First-principles data

gas-phase ligand-exchange reaction BH2Br + SiH4 → BH3 + SiH3Br; ωB97X-D3(BJ); molar activation entropy from infinitely separated reactants along the singlet reaction path at 1 bar and 298 K -138.0 J/(mol K); ZPE contribution to ΔH‡ relative to the separated reactants on the singlet surface 14.3 kJ/mol
the gas-phase silylation VCl4 + SiH2Cl2 → V(SiHCl2)Cl3 + HCl; ωB97X-D3(BJ) (remark: spin-contaminated); entropy change from separated reactants to the transition state on the doublet potential energy surface at 298 K and 1 bar -149.8 J/(mol K); ZPE contribution to ΔH‡ relative to the separated reactants on the doublet surface -7.9 kJ/mol